Computed values

crystal	case	method	remark	result
AbA–BcB–CaC–BcB stacking configuration of 4-layer MoS2	sites lettered from the bottom, anions in capitals	DFT-LDA	not checked against measurements	valence-band maximum (VBM) vs. vacuum above the slab -5.397 eV; conduction band edge E_c relative to the vacuum level on the upper side -4.557 eV
5L WSe2 (AbA CaC AcA CbC BcB)	sites lettered from the bottom, anions in capitals	DFT-LDA	not checked against measurements	valence-band maximum (VBM) vs. vacuum above the slab -5.103 eV; conduction band edge E_c relative to the vacuum level on the upper side -4.152 eV
5-layer stack of BN in Ab Bc Ca Ab Ba stacking	sites lettered from the bottom, anions in capitals	DFT-LDA	not checked against measurements	valence-band maximum (VBM) vs. vacuum above the slab -5.691 eV; conduction band edge E_c relative to the vacuum level on the upper side -1.971 eV
5-layer stack of WS2 in AbA BcB CbC AcA CaC stacking	sites lettered from the bottom, anions in capitals	optB86b-vdW	not checked against measurements	valence-band maximum (VBM) vs. vacuum above the slab -5.295 eV; conduction band edge E_c relative to the vacuum level on the upper side -4.200 eV
bilayer α-In2Se3 with oppositely polarized layers (tetrahedral sides outward) in AbBcA BaCcB registry	at +4% biaxial strain, sites lettered from the bottom, anions in capitals	rev-vdW-DF2	not checked against measurements; rough, as the gap is nearly or fully closed	valence-band maximum (VBM) vs. vacuum above the slab -5.242 eV; conduction band edge E_c relative to the vacuum level on the upper side -5.178 eV
few-layer MoSe2 (N = 4, stacking order AbA BcB AbA BcB)	sites lettered from the bottom, anions in capitals	DFT-LDA	not checked against measurements	valence-band maximum (VBM) vs. vacuum above the slab -5.222 eV; conduction band edge E_c relative to the vacuum level on the upper side -4.362 eV
4-layer stack of H-MoTe2 in AbA BaB AbA BaB stacking	sites lettered from the bottom, anions in capitals	r2SCAN+rVV10	not checked against measurements	energy of the valence band top at the Gamma point measured from the vacuum level above -4.985 eV; proportion of the valence-band-edge state localised in layer 1 from the bottom 10 %; proportion of the valence-band-edge state localised in layer 2 from the bottom 40 %; proportion of the valence-band-edge state localised in layer 3 from the bottom 40 %; proportion of the valence-band-edge state localised in layer 4 from the bottom 10 %; vacuum-aligned CBM at fractional position 0.60 along Γ→K (top-side vacuum reference) -4.004 eV
6-layer stack of InSe in AbbA BccB CaaC AbbA BccB CaaC stacking	sites lettered from the bottom, anions in capitals	DFT-LDA	not checked against measurements	valence-band maximum (VBM) vs. vacuum above the slab -5.485 eV; conduction band edge E_c relative to the vacuum level on the upper side -4.946 eV